Calculated properties

- gaseous HfMeF3, name: trifluoro(methyl)hafnium: ωB97X-D3(BJ) q_Hirshfeld(Hf) 0.97 e, Hirshfeld partial charge on the methyl (Me) ligand -0.16 e, partial charge per F atom (Hirshfeld) -0.27 e
- gaseous Hf(NMe2)(OH)2⁺, singlet, cation of: (dimethylamido)dihydroxohafnium: ωB97X-D3(BJ) q_Hirshfeld(Hf) 1.19 e, Hirshfeld group charge q(NMe₂) 0.07 e, net Hirshfeld charge per coordinated OH group -0.13 e
- gaseous HfBr4⁺, doublet, cation of: hafnium tetrabromide: ωB97X-D3(BJ) q_Hirshfeld(Hf) 0.68 e, algebraically smallest Hirshfeld charge of an individual bromine atom -0.01 e, most positive Hirshfeld charge on a single Br atom 0.17 e, Hirshfeld atomic spin population of hafnium -0.01, lowest Hirshfeld spin population among the bromine atoms 0.00, maximum Hirshfeld spin population on a single Br atom 0.50
- gaseous HfMeCl⁻, doublet, anion of: chloro(methyl)hafnium: ωB97X-D3(BJ) q_Hirshfeld(Hf) -0.19 e, Hirshfeld partial charge on the methyl (Me) ligand -0.41 e, q_Hirshfeld(Cl) -0.40 e, Hirshfeld atomic spin population of hafnium 0.97, sum of Hirshfeld atomic spin populations over the methyl ligand 0.02, Hirshfeld atomic spin population of chlorine 0.01